- ordered W0.25Mo0.75O3, sheet, +2% uniaxial strain in its plane, at right angles to a shortest lattice vector, other dimensions held: PET-OMat-S (machine-learned potential) energy relative to the unstrained cell 4.128 meV/atom, uniaxial stress, positive in tension 3.675 N/m
- SnNCl (space group P3m1), -3% uniaxial strain along [1-100]: PET-OMAD-S+D3(BJ) (machine-learned potential) energy relative to the unstrained cell 6.002 meV/atom, uniaxial stress, positive in tension -3.809 GPa
- FeCoB2 (space group P21/m), +4.5% uniaxial strain along [001], other dimensions held: MACE-MPA-0 (machine-learned potential) energy relative to the unstrained cell 16.11 meV/atom, uniaxial stress, positive in tension 13.94 GPa
- lead oxalate (space group P-1), -0.5% biaxial strain in the (001) plane: rev-vdW-DF2 energy relative to the unstrained cell 0.196 meV/atom, mean in-plane stress, positive in tension -0.268 GPa
- germanium monosulfide (space group R3m), -1% biaxial strain in the (0001) plane: rev-vdW-DF2 energy relative to the unstrained cell 1.411 meV/atom, mean in-plane stress, positive in tension -1.041 GPa
- Zn5S3SeTe (space group Imm2), -1% biaxial strain in the (001) plane: Stillinger-Weber (force field) energy relative to the unstrained cell 1.744 meV/atom, mean in-plane stress, positive in tension -1.260 GPa
- lithium niobate (space group P4mm), +2.25% shear strain between [001] and [110]: PBEsol energy relative to the unstrained cell 0.735 meV/atom, shear stress 0.852 GPa
- CSi2 (space group C2/m), -0.8% biaxial strain in the (100) plane: MEAM (force field) energy relative to the unstrained cell 1.377 meV/atom, mean in-plane stress, positive in tension -2.087 GPa
- orthorhombic tridymite (silica) (space group C2221), +3% uniaxial strain along [010], other dimensions held: SevenNet-0+D3(BJ) (machine-learned potential) energy relative to the unstrained cell 3.290 meV/atom, uniaxial stress, positive in tension 2.436 GPa
- rutile germanium dioxide, +0.75% biaxial strain in the (001) plane: PET-OMat-S (machine-learned potential) energy relative to the unstrained cell 1.012 meV/atom, mean in-plane stress, positive in tension 2.161 GPa
- ZnB2CSi (space group Pmn21), +2.4% uniaxial strain along [100], other dimensions held: CHGNet 0.3.0 (machine-learned potential) energy relative to the unstrained cell 4.540 meV/atom, uniaxial stress, positive in tension 5.039 GPa
- Mg2CdZnO4 (space group C2/m), +2% biaxial strain in the (100) plane: HSE06+D3(BJ)-ATM (remark: doubtful: it includes the strain energy of another functional's geometry) energy relative to the unstrained cell 14.65 meV/atom